Task: estimate the DFT-r2SCAN result for ZrCrNi4 (F-43m).
Answer: magnitude of the Cr quadrupole coupling constant 1.28 MHz, maximum chromium nuclear quadrupole resonance (NQR) frequency 0.659 MHz, V_zz(Ni) -1.06 ×10²¹ V/m², η_Q(Ni) 0.22, magnitude of the Ni quadrupole coupling constant 4.15 MHz and maximum nickel nuclear quadrupole resonance (NQR) frequency 2.09 MHz

Task: estimate the DFT-r2SCAN result for KSnIO6 (P312).
Answer: magnitude of the O quadrupole coupling constant 8.62 MHz and maximum oxygen nuclear quadrupole resonance (NQR) frequency 2.46 MHz